DFT results

* NiAsTe (P213): DFT (r2SCAN) net moment 0.00 μB/atom
* V4O9 (C2/c): r²SCAN+U (remark: the magnetic order is undecided) net moment 0.15 μB/atom
* Ba8Pb3Bi4PtO24 (R-3): r²SCAN+rVV10 (remark: the magnetic order is undecided) net moment 0.02 μB/atom
* Cu2SiP2 (I-42d): hybrid DFT (HSE06) net moment 0.00 μB/atom
* NaVCl6 (C2/c): r²SCAN+rVV10 net moment 0.00 μB/atom
* ZrNb5In2 (P-4m2): r²SCAN+rVV10 net moment 0.00 μB/atom
* BiMgSe2 (R-3m): r²SCAN+rVV10 net moment 0.00 μB/atom
* NaYSnS4 (P2/c): HSEsol net moment 0.00 μB/atom
* Sr4Ca5MgTe10 (R-3m): DFT (r2SCAN) net moment 0.00 μB/atom
* Zr4Au2B (Fd-3m): DFT (PBEsol) net moment 0.00 μB/atom
* TiOsIr2 (P4/mmm): DFT (r2SCAN) net moment 0.00 μB/atom
* BaSe3 (P-421m): r²SCAN+rVV10 net moment 0.00 μB/atom
* Cu2CoAlO4 (P-3m1): DFT (r2SCAN) net moment 0.00 μB/atom
* Ca3Y2Te3Se2 (R3m): r²SCAN+rVV10 net moment 0.00 μB/atom
* ordered BeSe0.75S0.25 (P-43m): hybrid DFT (HSE06) net moment 0.00 μB/atom
* Mn13Co10B6 (Fm-3m): DFT (r2SCAN) (remark: the magnetic order is undecided) net moment 0.31 μB/atom